DFT results

DFT (r2SCAN) gives Ni₃Co₃Fe(112̄0) surface in R3m (6.1 Å film) a magnetic moment of 1.56 μB per atom. SevenNet-l3i5+D3(BJ) (machine-learned potential) gives As substituting for N in w-boron nitride (1 in 36) an energy of substitution of 8.70 eV. DFT-PBEsol predicts that CoCu₂Ba₂O₂Se₂ in I4/mmm has a unit cell dimension a of 3.931 Å, a lattice constant c of 20.40 Å, a density of 6.856 g/cm3, a mean distance to the closest neighbouring atom of 2.350 Å and an average distance d_avg from Se to the 4 nearest atoms of 2.458 Å. DFT (r2SCAN) predicts that the (010) surface of Y2IrGe in P21/m (8.2 Å film) has a D(E) averaged from about 0.2 eV below to about 0.2 eV above EF of 0.714 states/eV per atom. DFT-PBEsol gives P substituting for N (2-fold site) in PtRb₂C₄N₄ in Imma (1 in 16) a mean nearest-neighbor distance dNN of the dopant site of 1.574 Å and a volumetric strain based on volume per atom of 11.11 %. DFT (LDA) predicts that Mo substituting for Zr (7-fold site) in Pb₃InZr₅ in P6₃/mcm (1 in 20) has a D(E) averaged from about 0.4 eV below to about 0.4 eV above EF of 0.676 states/eV per atom. r2SCAN-L predicts that TiAuAl in I4mm (remark: doubtful: it includes the strain energy of another functional's geometry) has an E_f of -0.40 eV per atom. hybrid DFT (HSE06) predicts that IrBa₄O₆ in R3̄c has a theoretical widest DOS gap near the Fermi level EF of 1.459 eV and a maximum site-projected spin moment of 0.692 μB. hybrid DFT (HSE06) predicts that monoclinic indium niobate(001) surface (10.3 Å film) has an electron affinity (EA) of 3.58 eV. DFT-PBEsol predicts that neutral antisite Pd on the Cl sublattice in a sheet of palladium chloride (36-atom cell) (remark: doubtful) has an electron affinity (EA) of 5.74 eV. BEEF-vdW gives an ultrathin sheet of arsenic(III) oxide in C2 (1 layer) (remark: doubtful) an electron effective mass m* of 4.37 mₑ. BLYP predicts that a neutral Ba vacancy (next to 5 Ag and 2 Ga) in GaAg₃Ba₄ in Pmm2 (32-atom cell) has a D(E) averaged from about 0.4 eV below to about 0.4 eV above EF of 0.778 states/eV per atom. hybrid DFT (HSE06) predicts that Pb substituting for Ga in ordered Mg₇In₀.₅Ga₀.₅ in P4/mmm (1 in 4) (remark: doubtful) has a D(E) averaged from about 0.4 eV below to about 0.4 eV above EF of 0.339 states/eV per atom. optB88-vdW gives Cd₅MgSeTe₅ in Pm a theoretical widest DOS gap near the Fermi level EF of 0.534 eV and a theoretical occupied-unoccupied gap of 0.534 eV. DFT-PBEsol gives a neutral Pt vacancy in Pd₅PtZr₂ in Pbam (32-atom cell, from the pure elements) an energy of formation of 2.83 eV. PET-OMAD-S (machine-learned potential) gives MoW8Ir3Pt3Al9 in P1 a K0 of 223 GPa. DFT-PBEsol gives the (110) surface of FrRbMnF6 in F-43m (12.5 Å film) an electron affinity (EA) of 4.40 eV. hybrid DFT (HSE06) predicts that GdRbTe₄(100) surface in P4/nbm (10.1 Å film) has an ionization potential (IP) of 4.97 eV. r2SCAN+rVV10 predicts that a neutral O vacancy (site 3 of 4) in Ga₃Cu₄ScO₈ in P2/m (32-atom cell, from the pure elements) (remark: doubtful: it includes the strain energy of another functional's geometry) has an energy of formation of 5.43 eV. r2SCAN-L predicts that ordered Ba₁.₅Sr₀.₅SnO₄ in Amm2 (remark: doubtful) has a harmonic average of the effective mass of holes over crystal directions of 1.529 mₑ. GW (G₀W₀@r2SCAN) predicts that Sn substituting for vanadium in alpha-copper(II) orthovanadate (1 in 4) has a theoretical occupied-unoccupied gap of 1.208 eV. MACE-MPA-0 (machine-learned potential) gives BaCuPd2O4 in Ama2 a GH of 55.69 GPa, an isotropic Young's modulus in the Voigt–Reuss–Hill (VRH) scheme of 145.9 GPa, a highest Γ-point phonon frequency of the simulation cell of 476.9 cm-1, an energy of mixing ΔE_mix (reference states: BaCu₃O₄ and BaPd₃O₄, both in space group Pm3̄n) of -2.828 meV per atom, a ν_VRH of 0.310 and a speed of sound (longitudinal, polycrystalline) of 5.222 km/s. DFT-PBEsol predicts that neutral antisite Al on the Zn sublattice in AlCrZnS₄ in Imma (28-atom cell, from the pure elements) has an energy of formation of -0.14 eV. r2SCAN+D3(BJ) gives Se substituting for I (site 2 of 5) in CdI2 in P-3m1 (1 in 30) a unit cell dimension a of 4.258 Å, a lattice constant c of 34.45 Å, a ⟨dNN⟩ (dopant site, 3-fold coordination) of 2.728 Å and a volumetric strain based on volume per atom of -0.413 %. DFT-PBEsol gives Fe substituting for Co in AuPd₉Co₂ in P4/mmm (1 in 8) a D(E) averaged from about 0.4 eV below to about 0.4 eV above EF of 1.249 states/eV per atom, a spin polarisation near the Fermi level of -47.59 %, a total spin moment per cell of 28.76 μB and a maximum site-projected spin moment of 3.290 μB. DFT (r2SCAN) gives a neutral Pd vacancy (site 1 of 3) in Pd₄MgBa₂Sb₃ in P4̄m2 (40-atom cell, from the pure elements) an energy of formation of 1.06 eV. r2SCAN0 predicts that N substituting for O (2-fold site) in clinopyroxene InNaGe₂O₆ (1 in 24) has a theoretical widest DOS gap near the Fermi level EF of 4.404 eV, a theoretical occupied-unoccupied gap of 4.404 eV, a total spin moment per cell of 1 μB and a maximum site-projected spin moment of 0.700 μB. hybrid DFT (HSE06) predicts that ordered Sn₀.₄Ge₀.₆Te(010) surface in Cm (8.5 Å film) has an ionization potential (IP) of 4.71 eV. DFT-PBEsol gives a (101̄0)-cut slab of Mn₃Zr₃Ge₂Si (about 11 Å thick (on the ordered crystal's own axes)) a magnetic moment of 0.73 μB per atom. vdW-DF-cx gives ordered Mg₀.₄Cd₀.₂Hg₀.₄Te in C222 (remark: doubtful: it includes the strain energy of another functional's geometry) an E_f of -0.43 eV per atom. vdW-DF-cx predicts that Ti₂MnS₄ in C2/m has a magnetic moment of 0.48 μB per atom. DFT (r2SCAN) predicts that RhMnZr₂(110) surface in P4/mmm (11.3 Å film) has a D(E) averaged from about 0.2 eV below to about 0.2 eV above EF of 0.792 states/eV per atom, a spin polarisation near the Fermi level of -32.32 % and a maximum site-projected spin moment of 3.549 μB.